Simulation summary

L12 Ni3Sn (Pm-3m), Ga substituting for Ni, 1 in 24; r²SCAN+rVV10; DOS within ~0.4 eV of EF: 0.527 states/eV per atom
In4P3Sb (Amm2), arsenic dopant on an antimony site, 1 of 4 replaced; HSE (remark: doubtful: it includes the strain energy of another functional's geometry); ΔE_sub: -0.52 eV
AsTe2, (0001) film, about 11 Å thick, with S for the outermost Te; GGA-PBEsol (remark: doubtful); vacuum work function: 5.48 eV
platinum disulfide (PtS2) (Fd-3m), (001) surface, 10.0 Å thick film; DFT-LDA; calculated minimum direct energy gap: 0.404 eV
Na2Mn3Cl8 (R-3m), I substituting for Cl (3-fold site), 1 in 16; MN15; calculated max. energy gap near EF: 5.957 eV; calculated occupied-unoccupied gap: 5.957 eV; total spin magnetic moment of the cell: 30 μ_B; maximum local spin moment: 4.585 μ_B
FePt2Ni8 (C2/m), (100) surface, 18.5 Å thick film; r²SCAN; net magnetic moment μ: 0.90 Bohr magnetons per atom
Cd7STe6 (R3m), neutral missing cadmium atom (site 5 of 7), 42-atom host supercell; HSE (remark: doubtful: the run may have ended in a false, metastable or unconverged electronic or spin state); calculated max. energy gap near EF: 0.934 eV; calculated occupied-unoccupied gap: 0.000 eV
Pt5PdSe12 (C2/m), neutral platinum self-interstitial, 36-atom host supercell; r²SCAN+D3(BJ); maximum change in position of a host atom: 1.403 angstrom
SrReF6 (Fm-3m); SevenNet-0+D3(BJ) (machine-learned potential) (remark: without LO-TO splitting); highest optical phonon frequency at Γ: 635 cm^-1
In5GaP2Sb4 (P1), tin dopant on an indium site (site 3 of 5), 1 of 10 replaced; optB88-vdW (remark: doubtful: it includes the strain energy of another functional's geometry); ΔE_sub: 0.46 eV
Y2Au3Al4Sn (C222), mercury dopant on an aluminum site (site 1 of 3), 1 of 12 replaced; r²SCAN; ΔE_sub: 1.43 eV
HgGa2Po4 (I-42m), (101) surface, 16.5 Å film; HISS+SOC; ionization potential: 4.49 eV
Ti3In (I4/mmm), (100) surface, 8.0 Å thick film; vdW-DF3-opt2; vacuum work function: 4.23 eV
Y5RhPd4 (P4/mmm); HSE; DOS within ~0.2 eV of EF: 0.475 states/eV per atom
Cu2TeCl6, two-dimensional structure; GAM; ionization potential: 6.04 eV
LuH2Br (R-3m), two-dimensional structure, 2-layer slab; HSE06+D3; calculated band-gap energy: 2.42 eV
ytterbium oxybromide (YbOBr) (P4/nmm), two-dimensional structure, 3-layer slab; r²SCAN+D4; cleaving energy: 0.22 J/m^2
TiMo2Se6 (P3m1), tellurium dopant on a selenium site (site 6 of 6), 1 of 24 replaced; HSE (remark: doubtful: the average over energy may be far from the value at the Fermi level itself, and can even change the other way); DOS within ~0.4 eV of EF: 0.108 states/eV per atom
Ni3AgSn3 (Cm), (010) surface, 10.2 Å thick film; HSE; vacuum work function: 4.48 eV
Hf2Pd (Fd-3m), neutral antisite palladium on the hafnium sublattice (14-fold site), 24-atom host supercell; HSE (remark: doubtful: the k-mesh, or the interpolation on it, may be too coarse); DOS within ~0.4 eV of EF: 0.591 states/eV per atom
InAlPSb (P21/m), neutral missing aluminum atom, 32-atom host supercell; HSE; DOS within ~0.4 eV of EF: 0.271 states/eV per atom
Zr2RuGe2 (P4/mbm); HSE; DOS within ~0.4 eV of EF: 0.286 states/eV per atom
TaNbCrRu, film with its surfaces parallel to the (110) planes, ≈11-Å-thick layer; HSE; calculated band-gap energy: 0.00 eV
PrFe2Si2 (I4/mmm); GGA-PBEsol; DOS within ~0.2 eV of EF: 1.288 states/eV per atom; spin polarization around the Fermi energy: 53.41 %; maximum local spin moment: 1.841 μ_B